First-principles data

DFT (r2SCAN) run on amorphous oxide of Ga and Zn in the atomic ratio 2:1, O atom (neighbours Ga at 1.86 Å (which has 4 O), Zn at 1.95 Å (5 O), Ga at 2.03 Å (4 O), Ga at 2.09 Å (5 O); 3.92 Å from the defect) at an O vacancy holding two H (charge 0; as two H on metals; the missing O was bonded to 3 Ga; nearest metals Ga at 1.9 Å, Ga at 2.0 Å, Ga at 2.4 Å, Ga at 3.3 Å and Ga at 3.4 Å) (remark: not checked against measurements; a learned potential made the glass; with the core hole its sign may differ) finished: initial-state O 1s binding-energy shift (relative to its element's mean in the defect-free film) = 0.15 eV, initial-state O 1s binding-energy shift (relative to the same atom without the defect) = 0.51 eV
DFT (r2SCAN) run on non-crystalline In–Ga–Zn oxide with [In]:[Ga]:[Zn] = 3:1:2, O atom (bonded to 2 Ga and 2 Zn; 3.18 Å from the defect) at an O vacancy (charge +2; the missing O was bonded to 2 In and 1 Ga; nearest metals Ga at 2.4 Å, In at 2.6 Å, Ga at 3.2 Å, In at 3.3 Å and Zn at 3.4 Å) (remark: not checked against measurements; a learned potential made the glass; without the cell's charged background, about 0.2 eV higher per unit of positive charge; with the core hole its sign may differ) finished: initial-state O 1s binding-energy shift (relative to its element's mean in the defect-free film) = 0.26 eV, initial-state O 1s binding-energy shift (relative to the same atom without the defect) = -0.16 eV
DFT (r2SCAN) run on InGaZnO4 in a low-density amorphous state at 4.75 g/cm³, O atom (bonded to 3 In and 1 Zn; 3.35 Å from the defect) at interstitial H (charge -1; as a hydroxyl; nearest metals In at 2.7 Å, In at 2.8 Å, In at 2.8 Å, Ga at 2.8 Å and Ga at 2.9 Å) (remark: not checked against measurements; a learned potential made the glass; it may ionize in a larger cell; metals trap two of the electrons, and in HSE06 such forms are almost never as stable as charge +1; includes a lasting rearrangement of the glass; without the cell's charged background, about 0.2 eV higher per unit of positive charge; with the core hole its sign may differ) finished: initial-state O 1s binding-energy shift (relative to its element's mean in the defect-free film) = 0.81 eV, initial-state O 1s binding-energy shift (relative to the same atom without the defect) = 0.24 eV
DFT (r2SCAN) run on non-crystalline In–Ga–Zn oxide with [In]:[Ga]:[Zn] = 1:1:2, O atom (bonded to 1 Ga and 2 Zn; 3.11 Å from the defect) at an O vacancy (charge 0; the missing O was bonded to 1 In, 1 Ga and 2 Zn; nearest metals Zn at 1.8 Å, Ga at 2.1 Å, In at 2.5 Å, Zn at 2.6 Å and Zn at 2.9 Å) (remark: not checked against measurements; a learned potential made the glass; with the core hole its sign may differ) finished: initial-state O 1s binding-energy shift (relative to its element's mean in the defect-free film) = -0.41 eV, initial-state O 1s binding-energy shift (relative to the same atom without the defect) = -0.21 eV
DFT (r2SCAN) run on amorphous In-Ga-Zn oxide (In:Ga:Zn = 3:1:1), O atom (bonded to 2 Ga and 1 Zn; 3.61 Å from the defect) at an O vacancy (charge 0; the missing O was bonded to 2 In and 2 Zn; nearest metals In at 1.7 Å, Zn at 2.1 Å, In at 2.2 Å, Zn at 2.6 Å and Ga at 3.2 Å) (remark: not checked against measurements; a learned potential made the glass; with the core hole its sign may differ) finished: initial-state O 1s binding-energy shift (relative to its element's mean in the defect-free film) = 0.26 eV, initial-state O 1s binding-energy shift (relative to the same atom without the defect) = 0.09 eV
DFT (r2SCAN) run on amorphous oxide of In and Zn in the atomic ratio 1:5, O atom (bonded to 1 In and 3 Zn; 3.43 Å from the defect) at interstitial H (charge -1; as a hydroxyl; nearest metals Zn at 2.4 Å, Zn at 2.5 Å, Zn at 2.5 Å, Zn at 2.6 Å and Zn at 2.7 Å) (remark: not checked against measurements; a learned potential made the glass; metals trap two of the electrons, and in HSE06 such forms are almost never as stable as charge +1; includes a lasting rearrangement of the glass; without the cell's charged background, about 0.2 eV higher per unit of positive charge; with the core hole its sign may differ) finished: initial-state O 1s binding-energy shift (relative to its element's mean in the defect-free film) = 0.15 eV, initial-state O 1s binding-energy shift (relative to the same atom without the defect) = -0.12 eV
DFT (r2SCAN) run on amorphous In-Ga-Zn oxide (In:Ga:Zn = 1:3:6), O atom (bonded to 1 Ga and 3 Zn; to 2 Ga and 2 Zn without the defect; 3.35 Å from the defect) at interstitial H (charge +1; as a hydroxyl; nearest metals Zn at 2.4 Å, Ga at 2.4 Å, Ga at 2.5 Å, Ga at 2.5 Å and Zn at 2.6 Å) (remark: not checked against measurements; a learned potential made the glass; includes a lasting rearrangement of the glass; without the cell's charged background, about 0.2 eV higher per unit of positive charge; with the core hole its sign may differ) finished: initial-state O 1s binding-energy shift (relative to its element's mean in the defect-free film) = 0.31 eV, initial-state O 1s binding-energy shift (relative to the same atom without the defect) = 0.82 eV
DFT (r2SCAN) run on amorphous In-Zn oxide (In:Zn = 1:3), O atom (bonded to 2 In and 2 Zn; 3.47 Å from the defect) at an O vacancy holding one H (charge +1; as H on metal; the missing O was bonded to 1 In and 3 Zn; nearest metals Zn at 1.7 Å, In at 2.1 Å, Zn at 2.2 Å, Zn at 2.5 Å and Zn at 3.1 Å) (remark: not checked against measurements; a learned potential made the glass; without the cell's charged background, about 0.2 eV higher per unit of positive charge; with the core hole its sign may differ) finished: initial-state O 1s binding-energy shift (relative to its element's mean in the defect-free film) = 0.09 eV, initial-state O 1s binding-energy shift (relative to the same atom without the defect) = -0.07 eV